Simulation summary

Mg2ZnS3 [Cc], (33-1) face
functional: r²SCAN
E_surf: 0.6 J m⁻²

B2 CaCd [Pm-3m]
functional: r2SCAN+rVV10
density ρ: 4.64 g/cm3
energy above the lowest-energy combination of other phases: -40 meV per atom
cohesion energy: 2.14 eV atom⁻¹
N(EF): 0.58 per eV per atom